At the LDA level, a neutral C interstitial in C (space group R-3m) (36-atom cell) (remark: doubtful: the moment doesn't fit the electron count, so bands are partly filled on this k-mesh) shows a total spin magnetic moment of the cell of 1.394 μ_B and a maximum atom-resolved spin moment of 0.319 μ_B. According to r²SCAN+D4, bismuth incorporated on the sulfur sublattice (Bi_S) (site 1 of 4) in gallium monosulfide (GaS) (space group P63mc) (1 in 24) (remark: doubtful: the moment doesn't fit the electron count, so bands are partly filled on this k-mesh) has a total spin magnetic moment of the cell of 0.750 μ_B and a maximum atom-resolved spin moment of 0.157 μ_B. According to PBE+D3(BJ), a neutral Ga vacancy (site 1 of 4) in InGa2N3 (space group P3m1) (36-atom cell) has a total spin magnetic moment of the cell of 2.999 μ_B and a maximum atom-resolved spin moment of 0.255 μ_B. According to r²SCAN, bismuth incorporated on the germanium sublattice (Bi_Ge) in GeSi2O6 (space group C2) (1 in 4) has a total spin magnetic moment of the cell of 1 μ_B and a maximum atom-resolved spin moment of 0.135 μ_B. At the SCAN level, tantalum incorporated on the vanadium sublattice (Ta_V) in half-Heusler VCoSb (1 in 8) shows a total spin magnetic moment of the cell of 8.026 μ_B and a maximum atom-resolved spin moment of 1.827 μ_B. At the r²SCAN level, the neutral tin self-interstitial (Sn_i) in stannite copper cobalt tin sulphide (32-atom cell) (remark: doubtful: the moment doesn't fit the electron count, so bands are partly filled on this k-mesh) shows a total spin magnetic moment of the cell of 1.704 μ_B and a maximum atom-resolved spin moment of 2.009 μ_B. According to r²SCAN, lead incorporated on the sodium sublattice (Pb_Na) in dipotassium sodium aluminum hexafluoride (K2NaAlF6) (space group Fm-3m) (1 in 4) has a total spin magnetic moment of the cell of 0.999 μ_B and a maximum atom-resolved spin moment of 0.271 μ_B. According to PBE, zirconium incorporated on the yttrium sublattice (Zr_Y) (site 2 of 2) in LaY2ScO6 (lanthanum yttrium scandium oxide) (space group R3) (1 in 6) has a total spin magnetic moment of the cell of 1 μ_B and a maximum atom-resolved spin moment of 0.225 μ_B.